Computed values

Within rev-vdW-DF2, CH3N(CH3)CH2CHNCH3 surface species on a NiAl(100) slab with aluminum termination (remark: this method missed its lab check on binding energies) is found to have a harmonic ΔG_ads at 200 °C, 10 Pa of -1.82 eV, a harmonic ΔG_ads at 300 °C, 10 Pa of -1.49 eV and a harmonic ΔG_ads at 400 °C, 10 Pa of -1.16 eV.
Within rev-vdW-DF2, Co(tmeda)Cl2 adsorbed on Co/Si-terminated CoSi2(110) (tmeda: tetramethylethylenediamine) (remark: this method missed its lab check on binding energies; some starts fell apart, so it may be short-lived) is found to have a harmonic ΔG_ads at 200 °C, 10 Pa of -0.84 eV, a harmonic ΔG_ads at 300 °C, 10 Pa of -0.51 eV and a harmonic ΔG_ads at 400 °C, 10 Pa of -0.19 eV.